Computed values

[r2SCAN] ZrN/BAs(110) interface: specific interfacial energy = 1.59 J/m²
[r2SCAN] ScSi on Si(110): specific interfacial energy = 1.02 J/m²